[DFT (r2SCAN)] BeZnSi2As4 [I-4]: volume = 20.2 Å³/atom
[DFT (r2SCAN)] Lu2Hf3 [P2_1/m]: bulk modulus = 79 GPa
[r2SCAN+rVV10] AgGa11O12F12 [C2]: volume = 10.7 Å³/atom
[r2SCAN+D3] Cd3(OH)BrCl4(0001) surface [R-3m]: semilocal ionisation energy = 8.31 eV, semilocal electron affinity = 6.85 eV